{"compound": "Si(111) with every top Si atom bearing a single H", "system": "etch step (*Si)3SiF + HF(g) + H2O(g) → (*Si)2SiF2 + *SiH + H2O(g) (HF breaking the Si-Si back bond, with H2O as the proton's relay), surface unit cell of 1.15 nm²", "method": "rev-vdW-DF2//r²SCAN+rVV10", "remark": "not checked against measurements", "total binding energy of the two co-adsorbed molecules before reaction (negative if bound) [eV]": -0.76}
{"compound": "hydroxylated α-cristobalite SiO2(101) (4.9 OH/nm², single silanols)", "system": "etch step (*O)3Si(NH2) + HF(g) + H2O(g) → (*O)3SiF + H2O(g) + NH3(g) (HF replacing NH2, with H2O as the proton's relay), 1.63 nm² supercell", "method": "r²SCAN+rVV10", "remark": "not checked against measurements", "total binding energy of the two coadsorbed reactants relative to the free molecules and surface (negative if bound) [eV]": -1.36, "relative energy of the separated products (separated reactants = 0) [eV]": -0.62, "net energy change from separated reactants to separated products at the best site located [eV]": -0.73, "final-state energy relative to the separated reactants (products still adsorbed) [eV]": -1.93, "E(both gaseous products desorbed) − E(both adsorbed) [eV]": 1.30}